Calculated properties

| Compound | Space group | System | Theory | Result |
|---|---|---|---|---|
| Ba2CuPd3Zn4 | No. 21 | +2% uniaxial strain parallel to [100] | r²SCAN | first-shell Pd bond distance (max.) 2.580 Å; ⟨ε_⊥⟩ -0.735 % |
| PtPdSi2 | No. 11 | +2.4% isotropic strain within the (010) plane | r²SCAN | first-shell Pd bond distance (max.) 2.937 Å; lattice strain Δd/d_0 of the (010) planes -2.921 % |
| NiPd2CuSn4 | No. 12 | +1.2% uniaxial strain parallel to [001] | r²SCAN | first-shell Pd bond distance (max.) 2.754 Å; ⟨ε_⊥⟩ -0.469 % |
| palladium diselenide | No. 14 | -2% isotropic strain within the (010) plane | rVV10 | first-shell Pd bond distance (max.) 2.526 Å; lattice strain Δd/d_0 of the (010) planes 1.005 % |
| Sc2PdSi2 | No. 12 | -1.2% uniaxial strain parallel to [001] | r²SCAN | first-shell Pd bond distance (max.) 2.523 Å; ⟨ε_⊥⟩ 0.293 % |
| Pd8Sn3 | No. 12 | +1.5% uniaxial strain parallel to [100] | r²SCAN | first-shell Pd bond distance (max.) 2.971 Å; ⟨ε_⊥⟩ -0.669 % |
| Y3Cu2Pd2Ga4 | Cm | +3% biaxial strain in the (001) plane | r²SCAN | first-shell Pd bond distance (max.) 3.192 Å; lattice strain Δd/d_0 of the (001) planes -3.491 % |
| PdNiGe2 | No. 11 | at p = 12 GPa | r²SCAN | first-shell Pd bond distance (max.) 2.847 Å; volumetric change -6.796 % |
| Rh6PdCu | No. 12 | +0.75% isotropic strain within the (001) plane | r²SCAN | first-shell Pd bond distance (max.) 2.715 Å; lattice strain Δd/d_0 of the (001) planes -0.662 % |
| Fe2PtPd4Ni5 | No. 6 | +1.5% isotropic strain within the (001) plane | GGA-PBEsol | first-shell Pd bond distance (max.) 2.774 Å; lattice strain Δd/d_0 of the (001) planes -1.332 % |
| NbPd6Cu | No. 38 | +1% isotropic strain within the (010) plane | r²SCAN | first-shell Pd bond distance (max.) 2.912 Å; lattice strain Δd/d_0 of the (010) planes -0.841 % |
| Pt5PdS12 | No. 12 | +0.8% uniaxial strain parallel to [100] | r²SCAN+D3(BJ) | first-shell Pd bond distance (max.) 2.395 Å; ⟨ε_⊥⟩ -0.290 % |
| Ag5PdAl | No. 1 | at p = 12 GPa | r²SCAN | first-shell Pd bond distance (max.) 2.902 Å; volumetric change -7.904 % |
| PdCuAuIn | Pmmm | - | r²SCAN | first-shell Pd bond distance (max.) 2.884 Å |
| Mn3FePd4 | No. 10 | +1% isotropic strain within the (001) plane | GGA-PBEsol | first-shell Pd bond distance (max.) 2.924 Å; lattice strain Δd/d_0 of the (001) planes -0.734 % |
| La4NiPdN4 | No. 65 | +1.2% isotropic strain within the (001) plane | r²SCAN | first-shell Pd bond distance (max.) 2.102 Å; lattice strain Δd/d_0 of the (001) planes -0.803 % |